Al2CoCu2 in Fmmm by r2SCAN meta-GGA → net magnetic moment μ 0.1 μB/atom
Pt5NiFe in No. 44 by r2SCAN meta-GGA → net magnetic moment μ 0.8 μB/atom
Ni2SmSi2 in No. 139 by N12 → net magnetic moment μ 1.1 μB/atom
(0 0 1) Co2Mo surface in No. 63, 10.2 Å thin film by DFT (PBEsol) → net magnetic moment μ 0.3 μB/atom
(1 0 0) Ni8PtCo4 surface in No. 12, 11.7 Å thin film by r2SCAN meta-GGA → net magnetic moment μ 1.1 μB/atom
(11-20) Cu2AgNi surface in No. 160, 3.9 Å thin film by DFT (PBEsol) → net magnetic moment μ 0.1 μB/atom
(1 0 1) FeMn2B2 surface in No. 127, 5.1 Å thin film by HISS → net magnetic moment μ 1.8 μB/atom
VCo8 in I4/mmm, (110) surface, 5.2 Å film by DFT (PBEsol) (remark: doubtful) → net magnetic moment μ 1.2 μB/atom
InTi3 in No. 225 by r2SCAN meta-GGA → net magnetic moment μ 0.6 μB/atom
Ni2CoPt12 in No. 87 by r2SCAN meta-GGA → net magnetic moment μ 0.6 μB/atom
(10-10) Al3MnSc3Si2 surface in No. 189, 22.8 Å thin film by DFT (PBEsol) (remark: not the ground state) → net magnetic moment μ 0.1 μB/atom
UO2Br in No. 63 by r²SCAN+D3(BJ) → net magnetic moment μ 0.2 μB/atom
(1 0 0) Co3Ru2 surface in No. 12, 7.2 Å thin film by r²SCAN+rVV10 → net magnetic moment μ 1.7 μB/atom
(1 0 0) Ir4Fe3Cr surface in No. 139, 3.7 Å thin film by DFT (PBEsol) (remark: doubtful) → net magnetic moment μ 0.9 μB/atom
CoCu3Al5 in I-4m2 by HSE06 hybrid DFT → net magnetic moment μ 0.2 μB/atom
(11-20) Cu3AgCo3 surface in No. 160, 3.8 Å thin film by DFT-LDA → net magnetic moment μ 0.8 μB/atom
AgCr2S4 in No. 12 by HSE12 → net magnetic moment μ 0.7 μB/atom
AlCoY2 in No. 123 by r2SCAN meta-GGA → net magnetic moment μ 0.2 μB/atom
(1 0 1) Co2SrSb2 surface in No. 139, 8.0 Å thin film by HISS → net magnetic moment μ 0.6 μB/atom
Na3SbCo2O6 in No. 12 by r2SCAN meta-GGA → net magnetic moment μ 0.5 μB/atom
(0 0 1) Al4CoGd2Ge2 surface in No. 139, 9.7 Å thin film by HSE12s → net magnetic moment μ 1.6 μB/atom
(1 0 0) dichromium boride surface in No. 140, 10.2 Å thin film by r2SCAN meta-GGA (remark: doubtful) → net magnetic moment μ 0.4 μB/atom
GaCo3, (100) surface slab, thickness ≈ 7 Å, Sn substituted for the outermost Ga by WC → net magnetic moment μ 1.0 μB/atom
AgCdAu6Mn in No. 8 by SOGGA → net magnetic moment μ 0.5 μB/atom